orthorhombic Pd₃Te₂ [Cmcm] by r²SCAN → real permittivity ε′ at 633 nm -10, ε2 at 633 nm 12
TaNiIr [P63/mmc], 193Ir Mössbauer spectrum by r²SCAN → δ(Ir) relative to metallic Ir 0.91 mm/s